Simulation summary

Formula, Case, Functional, Remark, Thermochemical threshold energy at 0 K [eV]
electron-induced dipolar dissociation of gaseous GeF4(OH2) into F⁻ and GeF3(OH2)⁺, -, ωB97M-V//ωB97X-D3(BJ), not checked against measurements, 9.56
electron-induced dipolar dissociation of gaseous SiOCl into Cl⁻ and SiO⁺, -, CCSD(T)//ωB97X-D3(BJ), not checked against measurements, 9.79
the gas-phase dissociative ionization e⁻ + CH2=CMeCOOMe → CH3OCO⁺ + CH3CCH2 + 2 e⁻, parent molecule: methyl methacrylate, r2SCAN-D4//ωB97X-D3(BJ), -, 11.52
gas-phase dissociative electron attachment e⁻ + In(allyl)Me → In(allyl) + CH3⁻, -, ωB97M-V//ωB97X-D3(BJ), not checked against measurements; a structure keeps a stray imaginary mode, 0.81
GaCl⁻ + I dissociation channel of electron attachment to an isolated GaClI molecule, -, ωB97M-V//ωB97X-D3(BJ), not checked against measurements, 0.60
the gas-phase dissociative electron attachment e⁻ + SiCl2I2 → SiClI2 + Cl⁻, -, CCSD(T)//ωB97X-D3(BJ), not checked against measurements, 0.87
gas-phase dissociative ionization e⁻ + SbHMe → SbMe + H⁺ + 2 e⁻, -, CCSD(T)//ωB97X-D3(BJ), not checked against measurements, 16.18
the gas-phase dissociative ionization e⁻ + GaCl2(NSi2H6) → GaCl2⁺ + NSi2H6 + 2 e⁻, -, ωB97M-V//ωB97X-D3(BJ), not checked against measurements, 12.02
electron-induced loss of a singly charged fluorine cation from gas-phase BrF3 leaving neutral BrF2 and 2 free electrons, -, r2SCAN-D4//ωB97X-D3(BJ), not checked against measurements, 19.85
gas-phase dissociative ionization e⁻ + TaCl4(NHMe) → TaCl4⁺ + NHMe + 2 e⁻, -, PBE0-D3(BJ)//ωB97X-D3(BJ), not checked against measurements, 10.50
neutral loss of CN on electron ionization of gaseous CH2FCN (products: CH2F⁺ + CN + 2 e⁻), parent molecule: fluoroacetonitrile, r2SCAN-D4//ωB97X-D3(BJ), -, 14.02
gas-phase dissociative electron attachment e⁻ + BMe2(OH) → BMe2⁻ + OH, -, ωB97M-V//ωB97X-D3(BJ), not checked against measurements, 6.37
the gas-phase dissociative ionization e⁻ + CHI3 → CI3⁺ + H + 2 e⁻, -, PBE0-D3(BJ)//ωB97X-D3(BJ), -, 11.18
gas-phase dissociative ionization e⁻ + GaMe2(NH2) → GaMe2 + NH2⁺ + 2 e⁻, -, r2SCAN-D4//ωB97X-D3(BJ), not checked against measurements, 14.86
electron-impact dissociative attachment of NbO2(OH) gas forming NbO(OH) and O⁻, -, r2SCAN-D4//ωB97X-D3(BJ), not checked against measurements, 5.36
reaction C2H5Cl(g) + e⁻ → CH3CHCl⁺(g) + H(g) + 2e⁻, parent molecule: chloroethane, PBE0-D3(BJ)//ωB97X-D3(BJ), -, 11.81
electron-induced dipolar dissociation of gaseous VCl2 into Cl⁻ and VCl⁺, -, CCSD(T)//ωB97X-D3(BJ), not checked against measurements, 8.81
GaH2⁻ + H dissociation channel of electron attachment to an isolated GaH3 molecule, -, ωB97M-V//ωB97X-D3(BJ), not checked against measurements, 2.22
the gas-phase dissociative electron attachment e⁻ + iPrCpH → C8H11⁻ (SMILES C[C](C)C1=CC=CC1) + H, parent molecule: 1-isopropylcyclopentadiene, ωB97M-V//ωB97X-D3(BJ), not checked against measurements, 2.83
the gas-phase dissociative ionization e⁻ + HfCp(NH2) → Hf(NH2)⁺ + Cp + 2 e⁻, -, B2GP-PLYP-D3(BJ)//ωB97X-D3(BJ), not checked against measurements, 10.69
electron-impact dissociative attachment of SiCl2Br2 gas forming SiClBr2 and Cl⁻, -, ωB97M-V//ωB97X-D3(BJ), not checked against measurements, 1.03
the gas-phase ion-pair formation e⁻ + GeH3I → GeH2I⁺ + H⁻ + e⁻, -, r2SCAN-D4//ωB97X-D3(BJ), not checked against measurements, 10.42
reaction MoHF3(g) + e⁻ → MoHF2⁺(g) + F(g) + 2e⁻, -, r2SCAN-D4//ωB97X-D3(BJ), not checked against measurements, 14.25
the gas-phase dissociative ionization e⁻ + FeH(CO)2 → Fe(CO)2 + H⁺ + 2 e⁻, -, ωB97M-V//ωB97X-D3(BJ), not checked against measurements; the double hybrid and the other functionals disagree; a ground state's spin is unsure, 15.94
gas-phase ion-pair formation e⁻ + GeCl(NMe2) → Ge(NMe2)⁺ + Cl⁻ + e⁻, -, r2SCAN-D4//ωB97X-D3(BJ), not checked against measurements, 7.21
gas-phase ion-pair formation e⁻ + ZnEt(nPr) → Zn(nPr)⁺ + C2H5⁻ + e⁻, -, PBE0-D3(BJ)//ωB97X-D3(BJ), not checked against measurements, 9.90
ionizing electron–TaO(NH2)3 collision producing TaO(NH2)2 + NH2⁺ + 2e in the gas phase, -, CCSD(T)//ωB97X-D3(BJ), not checked against measurements, 15.54
gas-phase dissociative ionization e⁻ + Si(nPr)Cl3 → SiCl3 + nPr⁺ (rearranged) + 2 e⁻, -, r2SCAN-D4//ωB97X-D3(BJ), not checked against measurements, 10.78
the gas-phase ion-pair formation e⁻ + TiF4(CO) → TiF4⁻ + CO⁺ + e⁻, -, ωB97M-V//ωB97X-D3(BJ), not checked against measurements, 12.58
gas-phase dissociative ionization e⁻ + tBuNHNH2 → CH3C(CH2)(CH3)NHNH2⁺ (rearranged) + H + 2 e⁻, parent molecule: tert-butylhydrazine, CCSD(T)//ωB97X-D3(BJ), -, 9.10
the gas-phase ion-pair formation e⁻ + Sn(vinyl) → Sn⁺ + C2H3⁻ + e⁻, -, CCSD(T)//ωB97X-D3(BJ), not checked against measurements, 9.10
reaction IF7(g) + e⁻ → IF6⁺(g) + F(g) + 2e⁻, -, CCSD(T)//ωB97X-D3(BJ), not checked against measurements, 11.87